Relaxed structures from a DFT study of an O vacancy near the interface of SiO2 on the polar faces of 4H-SiC

They can include metastable forms and reference structures, such as a clean host or a free molecule. Learned potentials proposed many of the starting structures, and made any amorphous part.

A reaction's end (C91H11NO62Si120), relaxed in HSE06:
285
Lattice="11.0972 0 0 -0.4268 11.089 0 -0.8096 0.6209 25.9901" pbc="T T T"
C 4.041 4.627 0.508
C 3.151 7.622 0.631
C 7.949 1.042 0.748
C 4.915 1.631 0.672
C 0.955 5.296 0.733
C 6.14 6.859 0.71
C 8.261 9.023 0.723
C 10.834 0.112 0.78
C 1.872 2.38 0.779
C 9.999 3.048 0.805
C 7.019 3.887 0.788
C 9.172 6.064 0.819
C 0.17 8.289 0.817
C 5.286 9.816 0.804
C 2.301 10.559 0.776
Si 3.612 2.896 1.249
Si 2.738 5.849 1.176
Si 5.72 5.126 1.296
Si 4.86 8.083 1.339
Si 7.02 10.323 1.282
Si 1.444 0.661 1.394
Si 6.583 2.173 1.363
Si 0.593 3.577 1.399
Si 8.725 4.317 1.401
Si -0.237 6.583 1.446
Si 7.84 7.316 1.36
Si 1.883 8.817 1.353
Si 9.969 9.498 1.389
Si 4.018 11.041 1.38
Si 9.62 1.363 1.512
C 2.746 5.845 3.131
C 6.589 2.154 3.248
C 3.615 2.901 3.175
C 5.721 5.113 3.2
C 7.87 7.32 3.242
C 4.872 8.074 3.224
C 1.902 8.808 3.241
C 7.029 10.315 3.202
C 1.463 0.671 3.273
C 9.598 1.391 3.346
C 0.615 3.611 3.276
C 8.73 4.359 3.273
C -0.224 6.574 3.299
C 9.996 9.524 3.27
C 4.028 11.039 3.257
Si 5.306 3.391 3.849
Si 2.338 4.13 3.827
Si 4.445 6.344 3.826
Si 6.587 8.575 3.838
Si 6.167 0.432 3.869
Si 3.181 1.183 3.866
Si 0.208 1.898 3.93
Si 8.295 2.636 3.897
Si 10.442 4.847 3.897
Si 7.433 5.597 3.858
Si 1.496 7.076 3.855
Si 9.578 7.807 3.892
Si 3.604 9.31 3.872
Si 0.616 10.029 3.887
Si 8.722 10.753 3.906
C 5.318 3.389 5.749
C 2.35 4.134 5.738
C 7.446 5.604 5.749
C 4.459 6.353 5.731
C 6.594 8.575 5.738
C 6.174 0.425 5.76
C 3.189 1.181 5.768
C 0.207 1.904 5.803
C 8.301 2.639 5.777
C 10.448 4.857 5.775
C 1.501 7.082 5.75
C 9.59 7.815 5.773
C 3.613 9.313 5.766
C 0.628 10.037 5.781
C 8.728 10.761 5.786
Si 1.49 0.676 6.409
Si 9.585 1.402 6.388
Si 6.591 2.146 6.381
Si 3.62 2.902 6.39
Si 0.648 3.637 6.381
Si 8.733 4.37 6.372
Si 5.734 5.121 6.36
Si 2.771 5.853 6.383
Si -0.207 6.588 6.368
Si 7.869 7.338 6.36
Si 4.891 8.077 6.373
Si 1.916 8.808 6.393
Si 10.017 9.54 6.4
Si 7.02 10.287 6.399
Si 4.044 11.035 6.395
C 8.745 4.373 8.249
C 5.738 5.128 8.243
C -0.194 6.599 8.242
C 7.874 7.351 8.235
C 1.498 0.683 8.3
C 9.591 1.403 8.259
C 6.594 2.14 8.264
C 3.629 2.899 8.29
C 0.661 3.642 8.258
C 2.775 5.857 8.28
C 4.901 8.082 8.269
C 1.925 8.815 8.284
C 10.027 9.551 8.284
C 7.026 10.296 8.291
C 4.051 11.036 8.293
Si 10.057 3.119 8.842
Si 7.004 3.874 8.831
Si 9.18 6.136 8.812
Si 7.89 0.934 8.918
Si 4.898 1.666 8.948
Si 1.928 2.417 8.927
Si 4.049 4.623 8.918
Si 1.07 5.362 8.905
Si 6.178 6.848 8.884
Si 3.205 7.581 8.917
Si 0.217 8.319 8.898
Si 8.312 9.066 8.901
Si 5.324 9.802 8.93
Si 2.355 10.54 8.927
Si -0.645 11.282 8.909
C 10.075 3.111 10.7
C 7.002 3.87 10.679
C 9.187 6.149 10.654
C 7.901 0.944 10.829
C 1.933 2.43 10.833
C 4.059 4.626 10.825
C 1.075 5.361 10.81
C 6.186 6.852 10.778
C 3.216 7.586 10.821
C 0.223 8.32 10.786
C 8.318 9.074 10.794
C 5.334 9.806 10.84
C 2.367 10.547 10.822
C -0.638 11.296 10.801
C 4.903 1.669 10.881
Si 8.755 4.38 11.06
Si 1.507 0.696 11.412
Si 9.614 1.444 11.447
Si 6.628 2.188 11.449
Si 0.625 3.642 11.445
Si 5.792 5.115 11.383
Si -0.231 6.585 11.377
Si 7.906 7.326 11.366
Si 1.927 8.821 11.421
Si 10.041 9.564 11.387
Si 3.625 2.921 11.511
Si 2.787 5.862 11.45
Si 4.923 8.078 11.466
Si 7.043 10.306 11.451
Si 4.064 11.023 11.52
C 8.77 4.382 12.78
C 1.523 0.698 13.269
C 5.843 5.111 13.262
C -0.25 6.56 13.27
C 7.93 7.303 13.251
C 1.918 8.821 13.295
C 10.054 9.578 13.256
C 7.053 10.308 13.346
C 9.614 1.474 13.435
C 6.655 2.216 13.375
C 0.584 3.65 13.391
C 2.809 5.88 13.354
C 4.946 8.074 13.405
C 3.612 2.945 13.483
C 4.086 11.012 13.48
Si 8.385 2.928 13.808
Si 10.224 4.836 13.81
Si 7.662 5.486 13.753
Si 9.627 7.832 13.818
Si 4.579 6.319 13.925
Si 1.45 7.096 13.886
Si 6.691 8.545 13.943
Si 0.655 10.066 13.878
Si 8.767 10.775 13.925
Si 3.203 1.168 14
Si 0.27 1.895 13.978
Si 5.385 3.449 13.969
Si 2.263 4.221 14.034
Si 6.253 0.487 14.06
Si 3.593 9.232 14.058
C 8.736 4.519 15.083
H 1.272 7.163 15.33
O 9.572 7.931 15.447
O 0.692 10.229 15.521
O 2.99 1.025 15.634
O 0.491 1.684 15.633
O 5.576 3.663 15.598
O 1.956 4.504 15.638
O 4.804 6.172 15.553
O 7.016 8.544 15.569
O 8.782 10.482 15.57
O 6.383 0.655 15.68
O 3.359 8.923 15.666
H 8.435 2.692 16.143
Si 8.507 8.953 16.125
Si 1.548 0.551 16.223
H 9.146 1.181 16.217
H 8.717 4.618 16.168
Si 5.177 4.927 16.534
N 9.082 2.101 16.647
H 9.998 2.534 16.587
Si 2.372 5.133 17.081
O 2.41 6.746 17.083
Si 3.065 8.232 17.123
Si 6.453 0.778 17.337
O 3.848 4.557 17.364
O 6.221 5.271 17.706
O 8.745 8.813 17.684
O 5.035 1.481 17.81
O 6.058 10.292 17.802
O 1.117 11.485 17.835
O 4.488 8.131 17.858
O 2.043 9.109 18.02
H -0.509 1.108 18.308
O 1.477 4.569 18.301
Si 8.381 1.861 18.412
O 8.508 3.546 18.574
O 8.856 6.296 18.644
Si 5.571 9.017 18.658
O 9.757 0.999 18.766
Si 8.367 7.826 18.913
Si 1.433 10.286 18.946
O 6.762 7.999 19.059
Si 4.54 2.209 19.173
O 2.958 2.563 19.177
Si 5.81 5.057 19.307
O 5.353 3.533 19.505
Si 8.59 4.895 19.466
Si 1.868 3.663 19.608
O 0.03 9.975 19.661
H 4.786 5.997 19.751
O 7.741 1.44 19.915
O 4.88 9.578 19.992
O 0.522 2.925 20.112
O 7.164 5.196 20.179
O 9.102 8.395 20.216
O 2.485 10.595 20.153
O 4.841 1.174 20.363
O 9.731 4.704 20.587
Si 4.027 10.743 20.69
O 2.405 4.593 20.848
Si 10.016 9.598 20.784
Si -0.549 3.46 21.224
Si 8.543 1.058 21.253
O 9.048 10.801 21.255
O 9.549 2.285 21.657
O 1.019 6.625 21.756
Si 1.605 5.161 22.15
O -0.274 8.97 22.052
O 4.484 10.628 22.242
O 7.333 0.871 22.342
O 0.372 4.112 22.42
Si 0.183 7.597 22.745
Si 5.576 11.469 23.115
O 9.963 6.763 23.223
O 2.484 5.401 23.495
O 5.17 1.51 23.881
O 1.155 7.899 24.015
O 8.806 4.456 24.135
O 9.743 2.035 24.337
O 4.144 3.686 24.26
O 5.025 5.999 24.309
O 3.924 8.204 24.285
O 6.673 8.218 24.307
O 2.584 1.599 24.404
O 2.349 10.121 24.351
O 8.67 10.384 24.365
O 6.091 10.595 24.365
O -0.03 11.237 24.359
Si 9.577 5.864 24.496
Si 3.647 5.151 24.602
Si 4.05 2.192 24.782
Si 5.296 7.511 24.83
Si 2.422 8.565 24.766
Si 7.29 9.655 24.861
Si 1.469 11.325 24.924
Si 9.602 11.63 24.904
Si 8.778 3.115 25.07
O -0.11 5.656 25.314
O 7.432 2.133 25.363
O 8.553 6.763 25.38
H 0.983 3.01 25.675
H 6.24 4.493 25.684
H -0.658 8.866 25.713
H 4.446 10.451 25.703

A reaction's end (C91H11NO62Si120), relaxed in HSE06:
285
Lattice="11.0972 0 0 -0.4268 11.089 0 -0.8096 0.6209 25.9901" pbc="T T T"
C 4.076 4.651 0.516
C 4.954 1.65 0.641
C 3.174 7.639 0.627
C 7.979 1.065 0.737
C 0.981 5.318 0.732
C 6.165 6.881 0.709
C 8.281 9.055 0.694
C 10.867 0.13 0.772
C 1.902 2.397 0.768
C 10.029 3.068 0.8
C 7.046 3.907 0.789
C 9.193 6.086 0.813
C 0.192 8.305 0.812
C 5.321 9.833 0.779
C 2.332 10.577 0.767
Si 3.644 2.911 1.237
Si 2.763 5.867 1.18
Si 5.75 5.146 1.304
Si 4.885 8.102 1.334
Si 7.047 10.345 1.278
Si 1.474 0.677 1.39
Si 6.612 2.192 1.358
Si 0.622 3.594 1.394
Si 8.75 4.336 1.401
Si -0.215 6.601 1.446
Si 7.864 7.343 1.35
Si 1.905 8.834 1.35
Si 9.991 9.517 1.379
Si 4.05 11.059 1.362
Si 9.648 1.38 1.506
C 2.763 5.854 3.129
C 6.606 2.162 3.241
C 3.635 2.908 3.164
C 5.74 5.124 3.201
C 7.886 7.333 3.233
C 4.887 8.085 3.217
C 1.917 8.816 3.236
C 7.045 10.325 3.194
C 4.049 11.047 3.241
C 1.481 0.678 3.267
C 9.615 1.398 3.338
C 0.633 3.62 3.269
C 8.748 4.368 3.27
C -0.211 6.583 3.296
C 10.009 9.532 3.26
Si 5.322 3.397 3.847
Si 2.356 4.135 3.825
Si 4.459 6.353 3.827
Si 6.601 8.583 3.836
Si 6.182 0.439 3.865
Si 3.199 1.188 3.86
Si 0.224 1.905 3.926
Si 8.31 2.643 3.894
Si 10.457 4.854 3.897
Si 7.449 5.607 3.857
Si 1.509 7.082 3.855
Si 9.592 7.815 3.891
Si 3.618 9.318 3.867
Si 0.629 10.035 3.883
Si 8.737 10.76 3.902
C 5.324 3.386 5.745
C 2.357 4.13 5.735
C 7.452 5.602 5.746
C 4.465 6.35 5.729
C 1.506 7.078 5.748
C 6.599 8.572 5.735
C 6.18 0.422 5.755
C 3.197 1.178 5.761
C 0.213 1.901 5.798
C 8.307 2.636 5.772
C 10.454 4.854 5.772
C 9.595 7.813 5.771
C 3.619 9.31 5.76
C 0.632 10.034 5.775
C 8.734 10.759 5.78
Si 1.494 0.672 6.406
Si 9.589 1.399 6.386
Si 6.596 2.142 6.38
Si 3.626 2.896 6.391
Si 0.653 3.633 6.382
Si 8.738 4.366 6.373
Si 5.74 5.117 6.362
Si 2.775 5.848 6.384
Si -0.205 6.584 6.371
Si 7.873 7.334 6.362
Si 4.895 8.072 6.373
Si 1.919 8.803 6.391
Si 10.021 9.536 6.4
Si 7.024 10.282 6.398
Si 4.049 11.031 6.394
C 8.739 4.359 8.248
C 5.735 5.113 8.243
C -0.201 6.584 8.244
C 7.87 7.336 8.235
C 1.492 0.67 8.294
C 9.587 1.391 8.256
C 6.59 2.126 8.261
C 3.627 2.884 8.289
C 0.657 3.629 8.256
C 2.771 5.842 8.28
C 4.896 8.065 8.268
C 1.92 8.798 8.281
C 10.022 9.537 8.281
C 7.023 10.282 8.288
C 4.046 11.021 8.29
Si 10.051 3.106 8.845
Si 6.998 3.857 8.837
Si 9.171 6.117 8.819
Si 7.884 0.92 8.918
Si 4.895 1.648 8.95
Si 1.922 2.401 8.926
Si 4.044 4.607 8.922
Si 1.064 5.347 8.91
Si 6.173 6.832 8.89
Si 3.198 7.564 8.921
Si 0.21 8.303 8.9
Si 8.307 9.049 8.902
Si 5.317 9.784 8.928
Si 2.346 10.522 8.922
Si -0.653 11.268 8.909
C 10.062 3.091 10.7
C 6.986 3.841 10.686
C 9.168 6.119 10.662
C 7.888 0.921 10.827
C 1.918 2.405 10.828
C 4.046 4.601 10.827
C 1.06 5.339 10.816
C 6.172 6.825 10.786
C 3.2 7.559 10.827
C 0.205 8.295 10.787
C 8.305 9.045 10.792
C 5.317 9.775 10.833
C 2.343 10.518 10.811
C -0.658 11.273 10.797
C 4.893 1.638 10.882
Si 8.739 4.35 11.081
Si 1.484 0.669 11.408
Si 5.778 5.086 11.393
Si -0.253 6.56 11.384
Si 7.891 7.299 11.38
Si 1.908 8.794 11.426
Si 10.024 9.54 11.391
Si 7.028 10.278 11.439
Si 9.598 1.427 11.454
Si 6.618 2.158 11.466
Si 3.612 2.889 11.505
Si 0.61 3.616 11.451
Si 2.771 5.832 11.461
Si 4.906 8.05 11.472
Si 4.035 10.983 11.507
C 8.742 4.33 12.799
C 1.488 0.665 13.258
C 5.825 5.07 13.275
C -0.287 6.53 13.274
C 7.906 7.27 13.27
C 1.884 8.782 13.302
C 10.024 9.552 13.26
C 7.028 10.272 13.325
C 9.594 1.452 13.422
C 6.636 2.166 13.406
C 0.566 3.617 13.392
C 2.785 5.837 13.373
C 4.922 8.033 13.416
C 3.594 2.899 13.46
C 4.034 10.949 13.451
Si 10.199 4.796 13.821
Si 7.651 5.441 13.776
Si 9.599 7.809 13.84
Si 8.382 2.891 13.891
Si 4.559 6.276 13.937
Si 1.413 7.055 13.882
Si 6.666 8.517 13.946
Si 0.625 10.039 13.886
Si 8.741 10.774 13.908
Si 6.188 0.414 14.002
Si 3.167 1.125 13.973
Si 0.237 1.863 13.995
Si 5.358 3.402 13.967
Si 2.249 4.157 14.032
Si 3.552 9.16 14.084
C 8.739 4.467 15.105
H 1.202 7.122 15.317
O 9.532 7.943 15.477
O 0.668 10.199 15.53
O 8.736 10.513 15.544
O 6.183 0.431 15.635
O 2.96 0.988 15.599
O 0.456 1.646 15.627
O 5.519 3.613 15.602
O 4.786 6.131 15.571
O 6.982 8.561 15.579
O 2.004 4.339 15.659
O 3.312 8.749 15.694
Si 8.476 9.002 16.105
Si 1.515 0.538 16.221
H 8.747 4.515 16.187
H 8.478 1.134 16.459
Si 5.168 4.886 16.542
H 7.501 2.487 16.593
N 8.394 2.074 16.813
O 2.182 6.601 17.03
Si 2.343 5.003 17.096
Si 2.929 8.038 17.13
Si 5.499 11.461 17.229
O 3.861 4.56 17.433
O 4.854 1.539 17.633
O 5.032 9.969 17.633
O 6.286 5.168 17.673
O 8.669 9.021 17.682
O 1.288 11.428 17.817
H 7.134 0.501 18.009
O 4.241 7.653 18.015
O 1.978 8.968 18.057
O -0.591 1.663 18.276
Si 9.056 2.351 18.337
O 1.51 4.437 18.362
O 9.063 3.972 18.491
Si 5.23 8.739 18.665
O 8.96 6.628 18.811
O 6.662 8.039 18.907
Si 8.276 8.088 18.935
Si 1.448 10.229 18.916
H -0.021 1.806 19.035
Si 4.585 2.138 19.116
Si 5.957 4.914 19.278
O 3.052 2.568 19.424
O 5.553 3.364 19.455
Si 8.826 5.18 19.525
O 0.011 9.999 19.622
O 8.285 1.712 19.66
Si 1.946 3.693 19.738
H 4.923 5.796 19.806
O 5.028 0.928 20.076
O 7.324 5.127 20.116
O 4.762 9.283 20.107
O 2.481 10.547 20.151
O 0.589 3.003 20.331
O 8.829 8.794 20.265
Si 4.038 10.622 20.642
O 9.901 4.979 20.713
Si 10.007 9.77 20.786
O 2.455 4.715 20.911
Si 8.664 1.312 21.183
O 9.269 11.139 21.239
Si -0.483 3.684 21.379
O 9.511 2.585 21.758
O 1.06 6.761 21.773
O -0.346 9.036 22.029
O 7.316 1.021 22.069
Si 1.681 5.326 22.209
O 4.518 10.712 22.187
O 0.459 4.285 22.566
Si 0.163 7.693 22.75
Si 5.639 11.581 22.993
O 9.967 6.819 23.222
O 2.569 5.594 23.531
O 5.237 1.612 23.791
O 1.117 8.01 24.026
O 8.855 4.48 24.125
O 4.099 3.728 24.221
O 6.223 10.714 24.213
O 9.774 2.05 24.335
O 5.109 6.01 24.333
O 3.929 8.183 24.278
O 6.667 8.291 24.295
O 8.741 10.392 24.349
O 0.022 11.27 24.344
O 2.646 1.601 24.372
O 2.418 10.146 24.354
Si 9.601 5.902 24.493
Si 3.703 5.207 24.626
Si 4.099 2.228 24.739
Si 5.324 7.538 24.834
Si 2.438 8.586 24.767
Si 7.323 9.717 24.824
Si 1.52 11.344 24.917
Si 9.654 11.647 24.9
Si 8.814 3.14 25.067
O -0.085 5.708 25.308
O 7.459 2.167 25.351
O 8.551 6.776 25.37
H 1.009 3.024 25.664
H 6.269 4.518 25.685
H -0.635 8.878 25.708
H 4.484 10.467 25.675
